clean TiN(100) surface, reaction RuCpEt(CO)2 → Ru(C5H5)(CO)2* + Et* (RuCpEt(CO)2 = dicarbonyl(cyclopentadienyl)(ethyl)ruthenium) at a full inhibitor layer of acetylacetone (enol) (bound by Hacac → C5H7O2* + ½ H2; 3.4 per nm²), 1.78 nm² supercell by rev-vdW-DF2//r2SCAN+rVV10 (remark: not checked against measurements; from a constrained structure, not a true saddle) → transition-state energy (relative to the separated reactants) 4.73 eV, shift of the transition-state energy by the inhibitor (inhibited less uninhibited surface, each at its best site) 4.78 eV